Calculated properties

[DFT (r2SCAN)] InAlP2 (P-4m2) with O on 6.25% of the P sites (1.4×10²¹ cm⁻³), ordered alloy, periodic array of neutral dopants, at the undoped r2SCAN lattice, no spin-orbit coupling (remark: not checked against measurements): shift on doping of the lowest level into which the conduction band edge splits (majority spin) = 0.116 eV, spectral weight of the lowest level into which the conduction band edge splits (majority spin) = 48 %, shift on doping of the second-lowest level into which the conduction band edge splits (majority spin) = 0.165 eV, spectral weight of the second-lowest level into which the conduction band edge splits (majority spin) = 27 %
[DFT (r2SCAN)] heavily doped InGaZnO4 (R3m) in which 1.4×10²¹ antimony atoms per cm³ replace 11.1% of the zinc atoms, crystalline, Ga and Zn in distinct layers, ordered neutral dopants, lattice constants fixed at pristine r2SCAN values, dopant site symmetry m, SOC neglected (remark: not checked against measurements; another form is close in energy, and other methods may prefer it): shift on doping of the lowest level into which the conduction band edge splits = -0.971 eV, spectral weight of the lowest level into which the conduction band edge splits = 46 %, shift on doping of the second-lowest level into which the conduction band edge splits = 0.580 eV, spectral weight of the second-lowest level into which the conduction band edge splits = 52 %
[LAK on r2SCAN geometries] MgZnO2 (Pmc21) with Mo on 12.5% of the Mg sites (2.6×10²¹ cm⁻³), ordered alloy, periodic array of neutral dopants, at the undoped r2SCAN lattice, site symmetry 1, no spin-orbit coupling (remark: not checked against measurements; the host is distorted throughout the cell; another form is close in energy, and other methods may prefer it; the conduction band edge is ill-defined): shift on doping of the lowest level into which the conduction band edge splits (majority spin) = -1.248 eV, spectral weight of the lowest level into which the conduction band edge splits (majority spin) = 9 %, shift on doping of the second-lowest level into which the conduction band edge splits (majority spin) = -1.196 eV, spectral weight of the second-lowest level into which the conduction band edge splits (majority spin) = 28 %, shift on doping of the third-lowest level into which the conduction band edge splits (majority spin) = -0.810 eV, spectral weight of the third-lowest level into which the conduction band edge splits (majority spin) = 8 %
[TASK on r2SCAN+rVV10 geometries] HfS2 (P-3m1) with Ta on 4.17% of the Hf sites (6.2×10²⁰ cm⁻³), bulk layered crystal, periodic array of neutral dopants, at the undoped r2SCAN+rVV10 lattice, site symmetry -3m, no spin-orbit coupling (remark: not checked against measurements; another form is close in energy, and other methods may prefer it): shift on doping of the lowest level into which the conduction band edge splits (majority spin) = -0.596 eV, spectral weight of the lowest level into which the conduction band edge splits (majority spin) = 12 %, shift on doping of the second-lowest level into which the conduction band edge splits (majority spin) = -0.139 eV, spectral weight of the second-lowest level into which the conduction band edge splits (majority spin) = 48 %, shift on doping of the third-lowest level into which the conduction band edge splits (majority spin) = 0.086 eV, spectral weight of the third-lowest level into which the conduction band edge splits (majority spin) = 30 %
[TASK on r2SCAN+rVV10 geometries] Sb-doped 2H-WSe2 (P63/mmc, 6.25% of Se sites substituted, 2.0×10²¹ cm⁻³), ordered uncharged dopants in a bulk layered crystal, r2SCAN+rVV10-optimized lattice of the undoped material, spin-orbit effects ignored (remark: not checked against measurements): shift on doping of the lowest level into which the conduction band edge splits (minority spin) = 0.031 eV, spectral weight of the lowest level into which the conduction band edge splits (minority spin) = 79 %, shift on doping of the second-lowest level into which the conduction band edge splits (minority spin) = 0.095 eV, spectral weight of the second-lowest level into which the conduction band edge splits (minority spin) = 9 %
[LAK on r2SCAN geometries] cubic ZnS (F-43m) with In/(In+Zn) = 3.12% (8.0×10²⁰ cm⁻³), periodically doped with neutral impurities, r2SCAN cell parameters from before doping, excluding SOC (remark: not checked against measurements; the conduction band edge is ill-defined): shift on doping of the lowest level into which the conduction band edge splits (majority spin) = -0.715 eV, spectral weight of the lowest level into which the conduction band edge splits (majority spin) = 36 %, shift on doping of the second-lowest level into which the conduction band edge splits (majority spin) = 0.212 eV, spectral weight of the second-lowest level into which the conduction band edge splits (majority spin) = 63 %
[LAK on r2SCAN+rVV10 geometries] HfS2:N (space group P-3m1) with N substituting 1.04% of S, [N_S] = 3.1×10²⁰ cm⁻³, ordered uncharged dopants in a bulk layered crystal, r2SCAN+rVV10-optimized lattice of the undoped material, spin-orbit effects ignored (remark: not checked against measurements): shift on doping of the lowest level into which the conduction band edge splits = -0.042 eV, spectral weight of the lowest level into which the conduction band edge splits = 77 %, shift on doping of the second-lowest level into which the conduction band edge splits = 0.332 eV, spectral weight of the second-lowest level into which the conduction band edge splits = 13 %
[LAK on r2SCAN+rVV10 geometries] 2H-WSe2 (P63/mmc) substitutionally doped with osmium to 6.7×10²⁰ cm⁻³ (4.17% of the tungsten sites), bulk, neutral dopants in a periodic supercell, pristine r2SCAN+rVV10 lattice constants, C2v site symmetry, SOC neglected (remark: not checked against measurements): shift on doping of the lowest level into which the conduction band edge splits = -0.159 eV, spectral weight of the lowest level into which the conduction band edge splits = 24 %, shift on doping of the second-lowest level into which the conduction band edge splits = -0.098 eV, spectral weight of the second-lowest level into which the conduction band edge splits = 19 %, shift on doping of the third-lowest level into which the conduction band edge splits = -0.007 eV, spectral weight of the third-lowest level into which the conduction band edge splits = 29 %
[DFT (r2SCAN)] AlP (F-43m) with C on 1.56% of the P sites (3.8×10²⁰ cm⁻³), periodic array of neutral dopants, at the undoped r2SCAN lattice, no spin-orbit coupling (remark: not checked against measurements): shift on doping of the lowest level into which the conduction band edge splits = 0.018 eV, spectral weight of the lowest level into which the conduction band edge splits = 67 %, shift on doping of the second-lowest level into which the conduction band edge splits = 0.061 eV, spectral weight of the second-lowest level into which the conduction band edge splits = 33 %
[TASK on r2SCAN geometries] F-43m AlSb containing 2.7×10²⁰ cm⁻³ of S_Sb defects (1.56% of Sb sites), periodically arranged neutral impurities, cell dimensions from r2SCAN+rVV10 for the undoped crystal, no spin-orbit interaction (remark: not checked against measurements; its carriers are neither clearly free nor bound; the conduction band edge is ill-defined): shift on doping of the lowest level into which the conduction band edge splits = -0.144 eV, spectral weight of the lowest level into which the conduction band edge splits = 38 %, shift on doping of the second-lowest level into which the conduction band edge splits = 0.040 eV, spectral weight of the second-lowest level into which the conduction band edge splits = 57 %
[TASK on r2SCAN geometries] In2O3 (Ia-3) with Mo on 3.12% of the In sites (9.5×10²⁰ cm⁻³), periodic array of neutral dopants, site beside 6 O, at the undoped r2SCAN lattice, site symmetry -3, no spin-orbit coupling (remark: not checked against measurements; another form is close in energy, and other methods may prefer it): shift on doping of the lowest level into which the conduction band edge splits (majority spin) = -0.278 eV, spectral weight of the lowest level into which the conduction band edge splits (majority spin) = 12 %, shift on doping of the second-lowest level into which the conduction band edge splits (majority spin) = 0.100 eV, spectral weight of the second-lowest level into which the conduction band edge splits (majority spin) = 86 %
[TASK on r2SCAN geometries] beryllium-doped 3C-SiC (F-43m) with [Be_Si] = 7.6×10²⁰ cm⁻³ (1.56% of that sublattice), ordered neutral dopants, r2SCAN lattice parameters of the pristine host, site symmetry 3m, spin-orbit coupling neglected (remark: not checked against measurements; another form is close in energy, and other methods may prefer it; its carriers are neither clearly free nor bound): shift on doping of the lowest level into which the conduction band edge splits (minority spin) = 0.048 eV, spectral weight of the lowest level into which the conduction band edge splits (minority spin) = 33 %, shift on doping of the second-lowest level into which the conduction band edge splits (minority spin) = 0.090 eV, spectral weight of the second-lowest level into which the conduction band edge splits (minority spin) = 66 %
[HSE06 on r2SCAN+rVV10 geometries] S-doped 2H-MoSe2 (P63/mmc, 6.25% of Se sites substituted, 2.0×10²¹ cm⁻³), ordered uncharged dopants in a bulk layered crystal, r2SCAN+rVV10-optimized lattice of the undoped material, spin-orbit effects ignored (remark: not checked against measurements): shift on doping of the lowest level into which the conduction band edge splits = 0.008 eV, spectral weight of the lowest level into which the conduction band edge splits = 82 %, shift on doping of the second-lowest level into which the conduction band edge splits = 0.069 eV, spectral weight of the second-lowest level into which the conduction band edge splits = 13 %
[TASK on r2SCAN geometries] 4H-SiC (P63mc) with Ti on 1.56% of the Si sites (7.6×10²⁰ cm⁻³), periodic array of neutral dopants, site beside 4 C (quasi-cubic), at the undoped r2SCAN lattice, site symmetry 3m, no spin-orbit coupling (remark: not checked against measurements; another form is close in energy, and other methods may prefer it): shift on doping of the lowest level into which the conduction band edge splits = -0.091 eV, spectral weight of the lowest level into which the conduction band edge splits = 53 %, shift on doping of the second-lowest level into which the conduction band edge splits = 0.002 eV, spectral weight of the second-lowest level into which the conduction band edge splits = 31 %, shift on doping of the third-lowest level into which the conduction band edge splits = 0.207 eV, spectral weight of the third-lowest level into which the conduction band edge splits = 10 %
[TASK on r2SCAN geometries] F-43m SiGe containing 3.7×10²⁰ cm⁻³ of O_Ge defects (1.56% of Ge sites), ordered alloy, periodic array of neutral dopants, at the undoped r2SCAN lattice, site symmetry mm2, no spin-orbit coupling (remark: not checked against measurements): shift on doping of the lowest level into which the conduction band edge splits = -0.040 eV, spectral weight of the lowest level into which the conduction band edge splits = 83 %, shift on doping of the second-lowest level into which the conduction band edge splits = 0.086 eV, spectral weight of the second-lowest level into which the conduction band edge splits = 8 %
[HSE06 on r2SCAN geometries] F-43m AlAs containing 6.8×10²⁰ cm⁻³ of S_As defects (3.12% of As sites), periodically doped with neutral impurities, r2SCAN cell parameters from before doping, excluding SOC (remark: not checked against measurements): shift on doping of the lowest level into which the conduction band edge splits = -0.142 eV, spectral weight of the lowest level into which the conduction band edge splits = 30 %, shift on doping of the second-lowest level into which the conduction band edge splits = -0.030 eV, spectral weight of the second-lowest level into which the conduction band edge splits = 67 %
[LAK on r2SCAN geometries] heavily beryllium-doped GaAlAs2 (P-4m2) with 12.5% gallium-site substitution (1.4×10²¹ cm⁻³), chemically ordered alloy, periodic neutral impurities, r2SCAN lattice of the undoped host, spin-orbit coupling neglected (remark: not checked against measurements): shift on doping of the lowest level into which the conduction band edge splits = 0.064 eV, spectral weight of the lowest level into which the conduction band edge splits = 50 %, shift on doping of the second-lowest level into which the conduction band edge splits = 0.274 eV, spectral weight of the second-lowest level into which the conduction band edge splits = 46 %
[LAK on r2SCAN geometries] diamond (space group Fd-3m) doped with 1.56 at.% substitutional tellurium on carbon sites (2.8×10²¹ atoms/cm³), ordered neutral dopants, r2SCAN lattice parameters of the pristine host, site symmetry 3m, spin-orbit coupling neglected (remark: not checked against measurements; another form is close in energy, and other methods may prefer it; the conduction band edge is ill-defined): shift on doping of the lowest level into which the conduction band edge splits = -0.939 eV, spectral weight of the lowest level into which the conduction band edge splits = 29 %, shift on doping of the second-lowest level into which the conduction band edge splits = -0.161 eV, spectral weight of the second-lowest level into which the conduction band edge splits = 47 %, shift on doping of the third-lowest level into which the conduction band edge splits = 0.147 eV, spectral weight of the third-lowest level into which the conduction band edge splits = 16 %
[HSE06 on r2SCAN geometries] AlSb (F-43m) with S on 6.25% of the Sb sites (1.1×10²¹ cm⁻³), periodic array of neutral dopants, at the undoped r2SCAN+rVV10 lattice, no spin-orbit coupling (remark: not checked against measurements; its carriers are neither clearly free nor bound; the conduction band edge is ill-defined): shift on doping of the lowest level into which the conduction band edge splits = -0.216 eV, spectral weight of the lowest level into which the conduction band edge splits = 45 %, shift on doping of the second-lowest level into which the conduction band edge splits = 0.049 eV, spectral weight of the second-lowest level into which the conduction band edge splits = 48 %
[DFT (r2SCAN)] 4H-SiC (P63mc) with Se on 6.25% of the Si sites (3.0×10²¹ cm⁻³), periodic array of neutral dopants, site beside 4 C (quasi-cubic), at the undoped r2SCAN lattice, site symmetry m, no spin-orbit coupling (remark: not checked against measurements; another form is close in energy, and other methods may prefer it; the conduction band edge is ill-defined): shift on doping of the lowest level into which the conduction band edge splits = -0.310 eV, spectral weight of the lowest level into which the conduction band edge splits = 41 %, shift on doping of the second-lowest level into which the conduction band edge splits = -0.007 eV, spectral weight of the second-lowest level into which the conduction band edge splits = 25 %, shift on doping of the third-lowest level into which the conduction band edge splits = 0.178 eV, spectral weight of the third-lowest level into which the conduction band edge splits = 14 %
[LAK on r2SCAN+rVV10 geometries] HfS2:Ta (space group P-3m1) with Ta substituting 2.08% of Hf, [Ta_Hf] = 3.1×10²⁰ cm⁻³, ordered uncharged dopants in a bulk layered crystal, r2SCAN+rVV10-optimized lattice of the undoped material, spin-orbit effects ignored (remark: not checked against measurements; its carriers are neither clearly free nor bound; the conduction band edge is ill-defined): shift on doping of the lowest level into which the conduction band edge splits (majority spin) = -0.204 eV, spectral weight of the lowest level into which the conduction band edge splits (majority spin) = 37 %, shift on doping of the second-lowest level into which the conduction band edge splits (majority spin) = 0.043 eV, spectral weight of the second-lowest level into which the conduction band edge splits (majority spin) = 56 %
[LAK on r2SCAN geometries] diamond (space group Fd-3m) doped with 1.56 at.% substitutional germanium on carbon sites (2.8×10²¹ atoms/cm³), periodically doped with neutral impurities, r2SCAN cell parameters from before doping, excluding SOC (remark: not checked against measurements): shift on doping of the lowest level into which the conduction band edge splits = -0.062 eV, spectral weight of the lowest level into which the conduction band edge splits = 54 %, shift on doping of the second-lowest level into which the conduction band edge splits = 0.036 eV, spectral weight of the second-lowest level into which the conduction band edge splits = 41 %
[r2SCAN on r2SCAN+rVV10 geometries] HfS2:As (space group P-3m1) with As substituting 1.04% of S, [As_S] = 3.1×10²⁰ cm⁻³, ordered uncharged dopants in a bulk layered crystal, r2SCAN+rVV10-optimized lattice of the undoped material, spin-orbit effects ignored (remark: not checked against measurements): shift on doping of the lowest level into which the conduction band edge splits (minority spin) = -0.005 eV, spectral weight of the lowest level into which the conduction band edge splits (minority spin) = 91 %, shift on doping of the second-lowest level into which the conduction band edge splits (minority spin) = 0.191 eV, spectral weight of the second-lowest level into which the conduction band edge splits (minority spin) = 7 %
[HSE06 on r2SCAN geometries] diamond (space group Fd-3m) doped with 0.781 at.% substitutional antimony on carbon sites (1.4×10²¹ atoms/cm³), periodically doped with neutral impurities, r2SCAN cell parameters from before doping, excluding SOC (remark: not checked against measurements): shift on doping of the lowest level into which the conduction band edge splits = -0.259 eV, spectral weight of the lowest level into which the conduction band edge splits = 47 %, shift on doping of the second-lowest level into which the conduction band edge splits = -0.062 eV, spectral weight of the second-lowest level into which the conduction band edge splits = 49 %